Simulation summary

formula; functional; breaking W-C bond distance at the TS [Å]; magnitude of the imaginary frequency at the transition state in the rigid-slab approximation [cm⁻¹]; net Bader charge of the adsorbate at the transition state [e]; ΔZPE‡ (forward) [eV]
reaction WHCp2* → WH(Cp)* + (Cp)* on W(110); rev-vdW-DF2; 2.86; 80; -1.38; 0.02